We ran B3LYP-D4/C-PCM on aqueous germanium–germanium bond oxidation in the Ge(GeH₃)₂(OH)–GeH₃ cluster model of Ge with ClO⁻ as the oxidant (etchant conc. 1 M, single-step oxidation, 3 added explicit H₂O) (remark: this method missed its lab check; only the oxidant's O transfer was searched, and its Cl transfer may be much faster; ωB97M-V's barriers for Ge and SiGe are far above those from measured etch rates) and found that its free energy difference at 25 °C between the two points that fix the ωB97M-V barrier (upper minus lower) is 80.5 kJ mol⁻¹.